1. Cu$_5$Pt$_4$ (I4/mmm), (001)-oriented surface, 7.6 Å film: PBEsol surface energy σ 2.11 J m⁻²
2. TiNb$_3$Hf$_2$C$_6$ (C2/m), (100)-oriented surface, 9.5 Å film: HSE06 (remark: doubtful: it includes the strain energy of another functional's geometry) surface energy σ 3.72 J m⁻²
3. SrScAs (P4/nmm), (100) surface, 10.6 Å film: r²SCAN surface energy σ 0.84 J m⁻²
4. Hf$_4$Sb$_2$AsP (P$\bar{3}$m1), (11$\bar{2}$0)-oriented surface, 7.6 Å film: HISS (remark: doubtful: it includes the strain energy of another functional's geometry) surface energy σ 1.60 J m⁻²